Task: estimate the r2SCAN+U fit to orders, mean field result for TiVF6 (space group R-3).
Answer: mean-field Curie temperature from energy mapping 89 K